reaction Ru(EtCp)(dmpd)* → Ru(cyclo[C(CHCH3)CHCHCHCH])(dmpd)* + H* on Ru(0001) precovered with 0.6 (EtCp) per nm², 1.59 nm² cell, dmpd: 2,4-dimethylpentadienyl by optB88-vdW//rev-vdW-DF2 (remark: the same calculation in rev-vdW-DF2 missed its lab check on clean surfaces' barriers) => E_a from the adsorbed reactant 0.52 eV, change in apparent activation energy relative to the clean surface, both measured from the gas phase 0.24 eV
*AlCl3 → *AlCl2 + *Cl over Mo(321) by optB88-vdW//rev-vdW-DF2 (remark: the same calculation in rev-vdW-DF2 missed its lab check; it probably has a faster way to split) => E_a from the adsorbed reactant 0.15 eV, apparent activation energy relative to the gas-phase reactant -3.29 eV
reaction RhCp(CO)2* → Rh(cyclo[CCHCHCHCH])(CO)2* + H* on Rh(211) by RPBE//rev-vdW-DF2 (remark: a bond is so stretched that an adsorbate may be little more than its pieces; the barrier may be too low, as DFT didn't follow the whole path; it probably has a faster way to split) => E_a from the adsorbed reactant 0.59 eV